* Na2Mg3F8 [C2/m]: DFT-HSE06 calculated least direct gap 9.25 eV
* MgMo6S8 [R-3]: DFT-r2SCAN volume 18.2 Å³/atom
* NiZnGe [F-43m]: DFT-r2SCAN magnetic moment 0.00 μB/atom
* LuYGaSbO7 [P4122]: DFT-r2SCAN calculated band gap 3.22 eV
* Li2Ta2TeO9 [R3c]: DFT-HSE06 formation energy -2.23 eV/atom
* Ni2Rh2Ir [C2/m]: r2SCAN+rVV10 volume 12.5 Å³/atom
* HfNb4Mo [Pmma], spin-orbit: if heavy: Eliashberg theory (on r2SCAN's linear response, with PBEsol's spin-orbit correction) coherence length without defects 20 nm, spread of the superconducting gap over the Fermi surface in r2SCAN, with any correction for spin-orbit coupling 30 %, product of λ and the phonons' mean square energy in r2SCAN, with any correction for spin-orbit coupling 304 meV²
* Zr4O7(O2) [P1], (110) slab: DFT-r2SCAN (remark: may be polar) surface energy 1.14 J/m2
* Hf2Ti2V2O13 [Cmm2]: DFT-r2SCAN density 5.32 g/cm³, energy above competing phases 69 meV/atom, cohesive energy 6.71 eV/atom
* CdI2-type zirconium diselenide: G₀W₀@r2SCAN complexity factor of the electrons by G0W0 5.1, electron mass by G0W0, in the lightest direction 0.44 mₑ, electron mass by G0W0, in the heaviest direction 1.42 mₑ, assured complexity factor of the electrons by G0W0 5.1, assured density-of-states mass of the electrons by G0W0 1.67 mₑ
* LaIrO3 [Pnma]: DFT-r2SCAN volume 12.7 Å³/atom
* CuMg2ScTe4 [I-42m]: r2SCAN+rVV10 density 4.37 g/cm³, energy above competing phases 119 meV/atom, cohesive energy 3.61 eV/atom
* LiCu2Mn6Te9 [Cm]: DFT-PBEsol magnetic moment 0.00 μB/atom
* WRh2 [Cmcm]: DFT-PBEsol bulk modulus 319 GPa
* Ac2Po3S2 [Cmcm]: DFT-r2SCAN shear modulus 19 GPa, Young's modulus 50 GPa
* Mn3Sb2S6 [Cmc21]: DFT-HSE06 calculated least direct gap 1.91 eV